Simulation summary

substitutional Al on Mo sites at the (112)[1-10] symmetric tilt grain boundary of C11b-MoSi2, one solute atom per 0.82 nm² by r2SCAN (remark: not checked against measurements) -> FS segregation energy of the solute from a substitutional site in bulk MoSi2, minimum-energy site on either fracture surface (negative = bound) -3.17 eV
Cu in place of Si at the coincidence heterointerface of tetragonal MoSi2(110) and O-terminated trigonal α-quartz SiO2(0001), one solute atom per 1.59 nm², matched at 9:7 surface cells, rotated by 19°, SiO2 strained by 4.4% and 4% by r2SCAN (remark: not checked against measurements; an idealized interface, with no sites tried inside the SiO2; the partner has distorted; the fracture surfaces are metastable; the conductor would break within itself first; the bare oxygen-rich face may have a lower form) -> free-surface segregation energy from a substitutional site in bulk MoSi2 (negative if bound), solute on the MoSi2 fracture surface -1.72 eV
Sb occupying Si sites at the coincidence-lattice interface of tetragonal MoSi2(110) against N-terminated TaN(0001) (WC structure), one solute atom per 0.71 nm², matched at 4:9 surface cells, rotated by 0.1°, TaN strained by 2.8% and 2.5% by r2SCAN (remark: not checked against measurements; an idealized interface, with no sites tried inside the TaN; the host has moments that may be an artifact; the fracture surfaces are metastable) -> FS segregation energy on the TaN side of the fracture with respect to substitutional solute in bulk MoSi2 (negative favors segregation) -2.78 eV